Calculated properties

When a (100) slab of monoclinic Sc₄InN₅ in C2/m, monoclinic (18.4-Å-thick slab) is calculated with PBEsol, the γ_surf is 3.31 J/m².
When cubic Sc₄MgZnO₈ in F4̄3m, cubic is calculated with rigid-ion Morse (force field), the cell volume per atom is 11.9 A^3/atom.
We ran PBE+D3(BJ) on Pb at the Bi position (Pb_Bi) (site 2 of 2) in orthorhombic Bi₂O₂BrCl in Imma, orthorhombic (substitution level 1/8) and found that its unit-cell edge length a is 5.524 Å, its b lattice parameter is 5.556 Å, its cell parameter along the c axis is 15.65 Å, its ⟨dNN⟩ (dopant site, 4-fold coordination) is 2.419 Å and its volumetric strain based on volume per atom is 0.757 %.
When a neutral Nb vacancy in TaNbO5 in C2/m (28-atom cell) is calculated with PBE, the net μ_spin per cell is 1.001 μ_B and the largest local spin magnetic moment μ_spin is 0.346 μ_B.
We ran r2SCAN+D3(BJ) on Al8Se5S3 in P3m1 and found that its calculated largest Eg near the Fermi energy is 1.528 eV and its calculated ε(lowest unoccupied) − ε(highest occupied) is 1.528 eV.
We ran LDA on Cl at the Se position (Cl_Se) in cubic palladium diselenide (Cl doping level: 12.5%) and found that its DOS within ~0.4 eV of EF is 0.554 states/eV per atom.
We ran PW91 on a neutral As vacancy (V_As) in rhombohedral AgBiAsI in R3m, rhombohedral (28-atom simulation cell, with respect to the elemental phases) (remark: doubtful: it includes the strain energy of another functional's geometry) and found that its formation enthalpy is 0.78 eV.
We ran r2SCAN+rVV10 on the (110) surface of zinc-blende ScN in F-43m (8.6 Å film) and found that its conduction band minimum below the vacuum level is 2.03 eV.
When orthorhombic SrAg₂Hg in Cmcm, orthorhombic is calculated with PBE, the DOS within ~0.2 eV of EF is 0.407 states/eV per atom, the polycrystalline shear modulus in the Voigt-Reuss-Hill approximation is 13.74 GPa and the modulus of elasticity (Hill average) is 37.35 GPa.
When a 2D slab of Sn₂Ge₆S₃Se₅ is calculated with PBEsol, the ionisation energy is 4.82 eV.
When the (11-20) surface of GeC5 in P3m1 (6.9 Å film) is calculated with LDA (remark: doubtful: it includes the strain energy of another functional's geometry), the γ_surf is 1.78 J/m².
We ran PBEsol on a (001) slab of orthorhombic NbPSe in Immm, orthorhombic (6.2-Å-thick slab) and found that its avg. NN distance rNN is 2.486 Å, its slab thickness between the outermost nuclei is 5.000 Å and its shortest nearest-neighbor distance is 2.265 Å.